Computed values

Crystal  Symmetry  Case  Functional  Remark  Result
clean Si(001)-2×1, calculated in a cell of four dimers  -  neutral Te atom on Si's site, 1.18 nm² cell  r²SCAN+rVV10  this method missed its lab check  E_seg(9→2), negative = favourable -1.46 eV; E_seg(9→3), inter-row site, negative = favourable -0.69 eV; ΔE(9→4) between dimer rows, negative when favorable -0.57 eV; E(layer 6) − E(layer 9) -0.28 eV
Mg in place of one Si atom 0.4 Å below the Sc-terminated ScSi(010) surface  -  axes c < a < b  rev-vdW-DF2  -  vertical offset of Mg above the highest atoms of the clean substrate 0.09 Å; Δr(Mg) relative to the lattice site 0.49 Å; d_min(Mg–Si) 2.73 Å; d_min(Mg–Sc) 2.83 Å; partial charge on Mg from Bader analysis 0.38 e; maximal displacement magnitude among host atoms 0.14 Å
H3O⁺ attack on SiH2(OH)-SiH3 (a molecular model of silicon) in water with hydrolysis of the Si–Si bond  -  3 further explicit waters, etchant at 1 mol/L, direct path with no adduct  PBE0-D3(BJ)/SMD//B3LYP-D4  this method missed its lab check; the change with temperature is unreliable; probably too high, as the hydronium must stay beside the bond  base-10 logarithm of the per-bond Eyring rate in s⁻¹ at 80 °C and an etchant concentration of 1 mol L⁻¹ -11.0; base-10 logarithm of the per-bond Eyring rate in s⁻¹ at 160 °C and an etchant concentration of 1 mol L⁻¹ -8.4
MnCl2 (bulk)  R-3m  etch reaction MnCl2(s) + PEt3(g) → MnCl2(PEt3)(g)  r²SCAN+rVV10  -  ΔE_overall per atom removed 1.02 eV
RuCp2 adsorbed on Ru(0001) precovered with 3.8 CO per nm²  -  1.59 nm² cell  rev-vdW-DF2  this method missed its lab check on clean surfaces  binding energy to the surface (negative if bound) -1.45 eV; coverage-induced change in adsorption energy from the clean surface (positive if weaker) -0.33 eV
gas-phase dissociative electron attachment e⁻ + LaH(NMe2)2 → La(NMe2)2⁻ + H  -  -  r²SCAN-D4//ωB97X-D3(BJ)  not checked against measurements  reaction threshold energy from thermochemistry at 0 K 2.37 eV
amorphous Ga2O3  -  reaction Ga-O + NH3 → Ga-NH2 + H-O of one molecule with one Ga-O bond, at one 1.84 Å bond picked as typical, with the attacked Ga bonded to 4 O, and the leaving O to 3 Ga at angles of 114° and 114° to the bond  PBE0-D3(BJ) on r²SCAN+rVV10 geometries  not checked against measurements; a learned potential made the glass; other bonds change too; the search is unsure in glasses with a metal; includes a lasting rearrangement of the glass  ΔE(free molecule + empty glass → pre-reaction complex) 0.53 eV
β-Si3N4(0001) with 6.0 NH2 and 6.0 NH per nm²  -  band of the rock of CH3 bonded to N (mixed with the antisymmetric N-C stretch of CH3 bonded to N; the 4th highest in wavenumber of 4 such; one mode per cell) at the reacting site after the step N-H* + SiMe3(NMe2) → N-SiMe2(NMe2)* + CH4, 1.5 nm² cell  rev-vdW-DF2  not checked against measurements; the product may have lower forms  infrared intensity per cell for polarization perpendicular to the surface 0.2 km/mol
rutile TiO2  P42/mnm  Rh on Ti's site, charge 0, spin 1/2, about C2h symmetry, nucleus: O with 3 Ti at 1.94 to 1.98 Å, 4.08 Å from the atom with the most spin, mean of 4 alike, the higher in isotropic coupling's size of 2 such  r²SCAN on HSE06 geometries  in a test radical the isotropic part was over 25% off the all-electron value  isotropic part of the ¹⁷O hyperfine tensor -1.00 MHz; anisotropic part b of the ¹⁷O hyperfine interaction (A∥ = a_iso + 2b) -0.92 MHz
α-Al2O3  R-3c  Ge on Al's site next to La on Al's site, charge 0, spin 1/2, about C1 symmetry, nucleus: La with 9 O at 2.14 to 2.88 Å, part of the defect, 3.31 Å from the atom with the most spin  PBEsol on HSE06 geometries  this charge is never the stable one  spin density integrated over the atom's Voronoi cell 0.003 electrons
cleavage of the Si–Br bond in the Si(SiH3)3–Br cluster model of halogen-etched silicon by OH⁻ in aqueous solution  -  3 further explicit waters, etchant at 1 mol/L, direct path with no adduct  ωB97M-V/SMD//B3LYP-D4  this method missed its lab check; rough, as its top isn't a saddle  contribution of the gas-phase electronic energy to Δ‡G at T = 25 °C -68.8 kJ/mol; continuum solvation correction ΔΔG_solv to the free-energy barrier at 25 °C 42.2 kJ/mol; contribution of the zero-point energy change to the free energy of activation at 25 °C 5.6 kJ/mol; thermal enthalpy contribution to the Gibbs free energy of activation at 25 °C 1.0 kJ/mol; contribution of the entropy of activation to ΔG‡ at 25 °C (−TΔS‡) 50.7 kJ/mol
OH-terminated α-cristobalite SiO2(101) with 4.9 single Si-OH groups per nm²  -  band of the C-C stretch of CH bonded to two C and Ru (mixed with the bend of CH bonded to two C and Ru; scissor of CH2 bonded to C and Ru; one mode per cell) at the reacting site after the step O-H* + Ru(EtCp)(dmpd) → O-Ru(dmpd)* + EtCpH (dmpd = 2,4-dimethylpentadienyl), 1.6 nm² cell  rev-vdW-DF2  the product may have lower forms  d_avg of the bonds involved in the stretching mode 1.435 Å